Simulation summary

La2Y3Bi4Sb (space group Imm2)
functional: r²SCAN
mass per unit volume: 7.474 g cm⁻³
mean NN distance: 3.189 Å
lattice parameter a: 4.551 Å
b-axis length: 6.452 Å
length of lattice vector c: 22.73 Å
average distance d_avg from La to the 6 nearest atoms: 3.254 Å

Cd5ZnS4TeSe (space group Pm)
functional: HSE
mass per unit volume: 5.018 g cm⁻³
mean NN distance: 2.531 Å
lattice parameter a: 5.962 Å
b-axis length: 4.203 Å
length of lattice vector c: 12.71 Å
β angle of the conventional unit cell: 90.16 degrees

ZrTiNi2InSb (space group Fdd2)
functional: HSE
mass per unit volume: 7.604 g cm⁻³
mean NN distance: 2.556 Å
lattice parameter a: 8.465 Å
b-axis length: 8.485 Å
length of lattice vector c: 11.99 Å
average distance d_avg from Ti to the 4 nearest atoms: 2.567 Å

Ta6InSn (space group Pm-3)
functional: r²SCAN
mass per unit volume: 14.74 g cm⁻³
mean NN distance: 2.724 Å
lattice parameter a: 5.297 Å
average distance d_avg from Sn to the 12 nearest atoms: 2.960 Å
average distance d_avg from In to the 12 nearest atoms: 2.962 Å